Simulation summary

1. scandium palladium antimonide (ScPdSb) (F-43m), lattice fixed to that of ScNiSb: GW (G₀W₀@PBEsol) calculated bandgap 0.54 eV
2. Ba2HfTe4 (I4/mmm), +2.4% biaxial strain in the (001) plane: DFT (PBEsol) (remark: doubtful) D(E) averaged from about 0.2 eV below to about 0.2 eV above E$_F$ 0.117 states/eV per atom
3. FeI3O9 (P63), +0.8% uniaxial strain along [0001]: DFT (PBE) (remark: not the ground state) unit cell dimension a 9.318 angstrom, c 5.453 angstrom, mass density 4.702 g/cm³, mean nearest-neighbour (NN) spacing 1.852 angstrom, distance from oxygen to the closest atom in its first coordination shell 1.802 angstrom, longest O–X distance (X = first-shell neighbor) 2.041 angstrom [experiment: unstrained FeI3O9 (phase not stated): density 4.8 g/cm³ (293 K)]
4. Sc3GaN4 (Pmmm), on the lattice of Sc3InN4: DFT (PBEsol) elastic Debye temperature θ$_D$ 705.3 K
5. Ge$_3$C (P-4m2): DFT-LDA (remark: doubtful) D(E) averaged from about 0.2 eV below to about 0.2 eV above E$_F$ 0.069 states/eV per atom
6. ordered LiCl$_{0.5}$Br$_{0.5}$ (R-3m): DFT (PBEsol) calculated bandgap 5.05 eV
7. calcium palladium phosphide (CaPd$_2$P$_2$) (I4/mmm), +3% biaxial strain parallel to (001): r2SCAN meta-GGA lowest Γ-point phonon frequency excluding acoustic modes (imaginary reported as negative) 77.68 cm^-1
8. ordered Sc$_{0.5}$Al$_{0.5}$N (P4/mmm): DFT (PBE) bulk modulus B$_0$ 213 GPa
9. TaWCo$_6$ intermetallic (P-6m2): DFT (PBE) D(E) averaged from about 0.2 eV below to about 0.2 eV above E$_F$ 0.941 states/eV per atom
10. hafnium molybdenum nitride (HfMoN$_2$) (P-3m1), +1.6% (10-10) biaxial strain, out-of-plane dimension fixed: r2SCAN meta-GGA calculated bandgap 0.00 eV
11. Cd$_3$Se$_2$Te (P6$_3$mc): Stillinger-Weber (force field) V/N 29.7 Å³ per atom
12. TaNbMo$_2$Al$_{12}$ intermetallic (Pmmm), uniaxially strained by -3.6% along [100]: revTPSS calculated bandgap 0.00 eV
13. barium silver zirconium telluride (BaAg$_2$ZrTe$_4$) (Cmm2): DFT (PBE) V/N 35.8 Å³ per atom
14. monoclinic CsH$_2$PO$_4$ (P2$_1$/m), uniaxially strained by -3% along [001]: r2SCAN meta-GGA strain-induced change in total energy 1.488 meV atom⁻¹, uniaxial stress (+ tensile, − compressive) -1.163 GPa
15. Hf2Cd (I4/mmm): rVV10 calculated bandgap 0.00 eV
16. rock-salt CsBr (Fm-3m), -3% biaxial strain in the (001) plane: DFT (PBE) strain-induced change in total energy 8.529 meV atom⁻¹, average in-plane stress (σ$_{xx}$ + σ$_{yy}$)/2 (tensile > 0) -0.989 GPa